## LiMgPdSn (space group F-43m)
DFT (PBEsol) results
remark: without LO-TO splitting
top optical phonon: 350 cm⁻¹

## Al2GaInSe6 (space group R3, #146)
WC results
remark: without LO-TO splitting
top optical phonon: 298 cm⁻¹